DFT results

At the transition-state theory on rev-vdW-DF2//r2SCAN+rVV10 level, the reaction C6H11O* + H* → C6H12O at a full inhibitor layer of 3-hexyne (bound by hexyne + H* → C6H11*; 2.5 per nm²) on a-HfO2 slab with 6.7 surface OH per nm² (slab cell with a surface area of 1.19 nm²) (remark: r2SCAN+rVV10 missed its lab check on layers' densities and losses; one patch of a glass that a learned potential made) shows an Arrhenius activation energy Ea,f of the forward step, T = 250 °C of 0.52 eV, a log10 of the forward rate coefficient in s⁻¹ at 250 °C of 8.5, a decadic logarithm of the reverse reaction rate constant, k in s⁻¹, at 250 °C of 11.9, an Arrhenius desorption energy E_des of the gaseous product, T = 250 °C of 0.96 eV and a base-10 logarithm of the product desorption rate constant in s⁻¹ at 250 °C of 8.8.

According to transition-state theory on optB88-vdW//r2SCAN+rVV10, the reaction C2F3O2* + H* → CF3COOH at a full inhibitor layer of CF3COOH (bound by CF3COOH + OH* → C2O2F3* + H2O; 3.6 per nm²) on a-Al2O3 slab with 7.2 surface OH per nm² (slab cell with a surface area of 1.11 nm²) (remark: r2SCAN+rVV10 missed its lab check on layers' densities and losses; one patch of a glass that a learned potential made; the slab has a lower form) has an Arrhenius activation energy Ea,f of the forward step, T = 250 °C of 0.66 eV, a log10 of the forward rate coefficient in s⁻¹ at 250 °C of 6.9, a decadic logarithm of the reverse reaction rate constant, k in s⁻¹, at 250 °C of 12.2, an Arrhenius desorption energy E_des of the gaseous product, T = 250 °C of 0.89 eV and a base-10 logarithm of the product desorption rate constant in s⁻¹ at 250 °C of 8.9.